{"compound": "tetragonal SnGeO₂", "space_group": "P4mm, #99", "method": "SevenNet-l3i5 (machine-learned potential)", "remark": "doubtful: it includes the strain energy of another functional's geometry", "energy of mixing ΔE_mix (reference states: SnO and GeO, both in space group P4/nmm) [meV per atom]": 16.84}